Si(100)-(2×1), with one H on each dimer atom, etch step (*Ge)2(*GeH)SiH + HCl(g) → (*Ge)2SiHCl + *GeH2 (HCl breaking the Si-Ge dimer bond; Ge in place of three of the site's Si neighbours), 1.18 nm² cell
functional: RPBE//r2SCAN+rVV10
remark: not checked against measurements
adsorption energy before reaction (negative if bound): 0.09 eV
reaction energy (from the separated reactants to the product): -0.32 eV

bare α-Al2O3(0001) slab, ordered monolayer of the carboxylic acid C7H6O2 (R-COOH → RCOO* + H*, R = phenyl, H* on a surface anion), 3.41 × 10¹⁴ molecules/cm², 2 per cell
functional: r2SCAN+rVV10 on rev-vdW-DF2 geometries
remark: not checked against measurements
reaction energy per molecule (from the uncoated surface and the gas, negative if favourable): -2.77 eV

amorphous InGaZnO4 with an areal OH density of 6.9 groups/nm², reaction O-SiH2(NEt2)* + H2O → O-SiH2(OH)* + HNEt2 (co-reactant's ligand exchange; following O-H* + SiH2(NEt2)2 → O-SiH2(NEt2)* + HNEt2; the grafted Si is bonded to one O of the surface), 1.16 nm² slab cell
functional: rev-vdW-DF2//r2SCAN+rVV10
remark: r2SCAN+rVV10 missed its lab check on barriers; a lower path may exist; one patch of a glass that a learned potential made
activation barrier (from the adsorbed state): 0.67 eV
transition-state energy (relative to the separated reactants): -0.09 eV
reverse barrier (from the adsorbed products): 0.91 eV
overall barrier (largest rise from any state to a later one, desorption included): 0.68 eV

heterostructure of monolayer MoS2 on polar monolayer α-In2Se3, √7×√7 on 2×2 cells, rotated by 19°, the polar layer strained to fit, the polar layer's dipole away from MoS2, which lies on its sixfold side
functional: rev-vdW-DF2 with spin-orbit coupling
remark: not checked against measurements
valence band edge of MoS2 relative to the vacuum below the polar layer: -5.090 eV
conduction band offset (MoS2's edge minus the polar layer's): 1.335 eV
conduction band edge of MoS2 relative to the vacuum below the polar layer: -3.415 eV

amorphous Hf2Si2O5N2, reaction Hf-N + NH3 → Hf-NH2 + H-N of one molecule with one Hf-N bond, at one 2 Å bond picked as typical, with the attacked Hf bonded to 5 O and 1 N, and the leaving N to 2 Si and 1 Hf at angles of 100° and 139° to the bond
functional: r2SCAN+rVV10
remark: a learned potential made the glass; other bonds change too
zero-point correction to the energy of the molecule beside the bond before it reacts (relative to the free gas and the empty glass): 0.17 eV

β-Si3N4(0001) with 6.0 OH/nm² and 6.0 NH/nm², reaction O-H* + HfCp2Me2 → O-Hf(C5H5)Me2* + CpH (HfCp2Me2 = bis(cyclopentadienyl)dimethylhafnium), lateral cell area: 1.50 nm²
functional: r2SCAN+rVV10
remark: the slab has a lower form
Bader charge of the reacting O atom at the transition state: -1.52 e
Bader charge of the reacting H atom at the transition state: 0.30 e
Bader charge of the reacting Hf atom at the transition state: 2.23 e

4H-SiC, Si vacancy defect paired with O on the C site, on a hexagonal C lattice site and a quasi-cubic Si lattice site, total spin moment 1 μB in the +1 charge state and 2 μB in the 0 charge state
functional: HSE06
remark: may be a broken-symmetry spin state; such barriers missed their lab check, and real ones can be far lower
classical capture barrier from the configuration-coordinate curves (hole capture at charge 0): 0.57 eV
Marcus capture barrier (hole capture at charge 0): 0.56 eV

homogeneous gas-phase silylation step TiI4 + SiHCl3 → Ti(SiCl3)I3 + HI
functional: PBE0-D3(BJ)//ωB97X-D3(BJ)
remark: not checked against measurements
reaction enthalpy at 298 K: 140.6 kJ/mol